La2SbSe (Imma) / r²SCAN / lattice constant a: 8.982 Å / lattice parameter b: 12.69 Å / unit-cell parameter c: 8.957 Å / mass density: 6.226 g/cm^3 / average distance from each atom to its closest neighbor: 3.151 Å